Calculated properties

- SnGeSi2O8 (C2), under uniaxial strain of -1.6% in the [100] direction: r²SCAN mean electron effective mass 0.59 electron masses
- PtTe (P63/mmc): GGA-PBE density 11.93 g/cm³, mean distance to the nearest neighbour 2.831 Å, lattice constant a 4.295 Å, lattice constant c 5.622 Å, mean distance from the Pt site to its 6 nearest neighbours 2.837 Å [lab value: a = 4.111, c = 5.446 Å (NiAs type)]